DFT results

| compound | space group | system | method | magnetic moment [μB/atom] |
|---|---|---|---|---|
| TiAgAu | I4mm, tetragonal | at the lattice parameters of TiPtAu | HSE | 0.22 |